DFT results

Formula  Space group  System  Method  Remark  Theoretical bandgap [eV]  measured
RhRu<sub>4</sub>Ti<sub>5</sub>  P4/mmm  (1 1 0) surface plane, 6.5 Å thin film  DFT-r2SCAN  -  0.00  -
AlFeCrW  F-43m  (1 1 0) surface plane, 6.2 Å thin film  DFT-HSE06  -  0.00  -
YBa<sub>2</sub>O<sub>3</sub>F  P4/nmm  (1 0 0) surface plane, 4.3 Å thin film  DFT-HSE06  -  3.75  -
CuAgS<sub>6</sub>  C2/m  two-dimensional crystal, 2 ML  HSE06+D3(BJ)  -  0.00  -
rock-salt MgSe  Fm-3m  -  DFT-r2SCAN  -  2.48  MgSe (zinc blende, F-43m): band gap 4.05 eV (300 K)
PdSrTe  Fdd2  -  DFT-HSE06  -  0.64  -
Zn<sub>3</sub>Cu<sub>2</sub>Ni  P4/mmm  (1 1 0) surface plane, 5.6 Å thin film  DFT (LDA)  -  0.00  -
Ti2Mo2Rh  I4/mmm  (110) surface, 4.4 Å film  r2SCAN+SOC  -  0.00  -
Cr<sub>2</sub>TeO<sub>6</sub>  P4<sub>2</sub>/mnm  -  DFT-HSE06  -  3.16  -
Co<sub>7</sub>Ti<sub>5</sub>  P-3m1  -  DFT-r2SCAN  doubtful  0.00  -
FeOsP<sub>2</sub>  Pmc2<sub>1</sub>  -  MS-B86bl  -  0.00  -
InCu<sub>3</sub>Ag  P-1  -  DFT-HSE06  -  0.00  -
Al<sub>2</sub>Ca<sub>3</sub>Si<sub>2</sub>  Immm  (0 1 0) surface plane, 8.9 Å thin film  DFT-HSE06  -  0.00  -
Al<sub>5</sub>AuPtSr  Imm2  (1 0 0) surface plane, 10.3 Å thin film  MS0  -  0.00  -
Zn<sub>2</sub>CdS<sub>3</sub>  Imm2  (1 0 0) surface plane, 3.9 Å thin film  HISS  -  4.05  -
Al<sub>5</sub>Ni<sub>2</sub>Ti  I4/mmm  -  DFT-PBEsol  -  0.00  -